We ran LAK on r²SCAN geometries on an In atom (bonded to 5 O; 3.04 Å from the defect) at an O vacancy (charge 0; the missing O was bonded to 3 In; nearest metals In at 1.9 Å, In at 2.0 Å, In at 3.0 Å, Zn at 3.3 Å and In at 3.6 Å) in amorphous InGaZnO4 of low density (4.75 g/cm³) (remark: such values missed their lab check, which had only other elements; a learned potential made the glass) and found that its quadrupole coupling C_Q of ¹¹⁵In is 401 MHz.